Simulation summary

According to DFT (PBE), ScAl2P3(11-20) surface (P-6m2, No. 187) (5.4 Å film) has a density of states within about 0.2 eV of the Fermi level of 0.362 states/eV per atom.
At the DFT-LDA level, titanium monosilicide(100) surface (Cmmm, No. 65) (9.1 Å film) shows a density of states within about 0.2 eV of the Fermi level of 0.851 states/eV per atom.
At the DFT (PBEsol) level, the (001) surface of MoGe (P213) (7.4 Å film) shows a density of states within about 0.2 eV of the Fermi level of 0.695 states/eV per atom.
According to rev-vdW-DF2, HfZrSe2Te2 (Pm, No. 6) has a density of states within about 0.2 eV of the Fermi level of 0.221 states/eV per atom.